With rVV10, we obtain for r-BN (+4.5% shear strain between [1-100] and [11-20]) an average electron effective mass of 0.50 mₑ.

Calculations on Rb$_2$CdGeSe$_4$ [#82] with SOGGA11 yield a hole conductivity effective mass (directional harmonic mean) of 1.545 mₑ.

With SevenNet-0 (machine-learned potential), we obtain for CaV2O6 [C2/m] (+2.4% biaxial strain in the (001) plane) (remark: doubtful: it relaxed to a cell whose proportions differ from the given one's by over 8%) a ΔE vs. the undeformed cell of 3.897 meV atom⁻¹ and an average of the two in-plane principal stresses (tension taken as positive) of 1.614 GPa.

Calculations on AgBi$_3$O$_6$ [#10] with B3LYP yield a computed E$_{gap}$ of 1.94 eV.

Calculations on LiVC$_2$O$_6$ [#148] with RPA@r²SCAN yield a ΔH$_f$ of -1.88 eV/atom.

Calculations on Hg$_4$SSe$_2$Te [#160] (-0.75% biaxial strain in the (10-10) plane) with r2SCAN yield a ΔE vs. the undeformed cell of 0.599 meV atom⁻¹ and an average of the two in-plane principal stresses (tension taken as positive) of -0.442 GPa.

Calculations on Pd6PbSb [C2/m] (P4/mmm order) with PBEsol yield a computed E$_{gap}$ of 0.00 eV.

Calculations on ilmenite-type ZnTiO$_3$ (+0.5% uniaxial strain along [0001]) with DD-RSH-CAM yield a computed smallest valence-to-conduction band gap at the same k-point of 6.012 eV. As measured, unstrained ZnTiO3 (R-3) has a band gap of 3.1 eV.